{"compound": "TiMo2", "space_group": "Fmmm", "system": "(010) surface, 9.1 Å film", "method": "DFT-PBE", "mean distance to the closest neighbouring atom [Å]": 2.689, "distance between the top and bottom atomic planes of the slab [Å]": 6.864, "separation of the closest pair of atoms [Å]": 2.646}
{"compound": "CdZnW2O8", "space_group": "P2", "system": "neutral O vacancy (site 1 of 4), 24-atom cell, from the pure elements", "method": "vdW-DF-cx", "remark": "doubtful: it includes the strain energy of another functional's geometry", "ΔEf [eV]": 4.29}